Calculated properties

DFT (PBEsol) predicts that an In-for-Al substitution (In_Al) in tetragonal NpPd5Al2 (I4/mmm, #139) (x_In = 25%) (remark: not the ground state) has an a-axis length of 4.155 Å, a lattice parameter c of 14.87 Å, a mean distance between the dopant and its 12 nearest neighbours of 2.773 Å and a relative change in volume per atom of 2.574 %.

HSE06 hybrid DFT gives the (100) surface of MgLaSn (I4/mmm) (4.5 Å film) (remark: doubtful: it includes the strain energy of another functional's geometry) a specific surface energy of 1.0 J/m².

r2SCAN+rVV10 gives a neutral Se vacancy (V_Se) (site 2 of 2) in trigonal ordered MoS0.25Se0.5Te1.25 (P3m1, #156) (36 atoms per supercell, pure elements as reference) a formation energy E_f of 3.6 eV.

PET-OMat-S (machine-learned potential) gives a neutral N vacancy (V_N) (next to 2 Li, 2 Nb and 2 Sc) in orthorhombic LiSc2NbN4 (Fmm2, #42) (32 atoms per supercell, pure elements as reference) a formation energy E_f of 1.9 eV.

MS-PBEl gives a Bi-for-Sc substitution (Bi_Sc) in trigonal Sc2Zr3N4 (P-3m1, #164) (substitution level 1/8) (remark: doubtful: it includes the strain energy of another functional's geometry) a substitutional energy of 7.5 eV.

rVV10 predicts that TiZr2TaSe8 (P2/m) has a B_0 of 38 GPa.

r2SCAN meta-GGA predicts that a neutral O vacancy (V_O) (4-fold site) in trigonal BaZnS2O8 (P-3, #147) (36 atoms per supercell, pure elements as reference) has a formation energy E_f of 3.2 eV.

DFT (PBEsol) gives rhombohedral Mn2Pd4InSn (R-3m, #166) a density of states within about 0.4 eV of the Fermi energy of 0.480 states/eV per atom, a spin polarization ratio near the Fermi energy of -22.33 % and a maximum site-projected spin moment of 3.958 μ_B.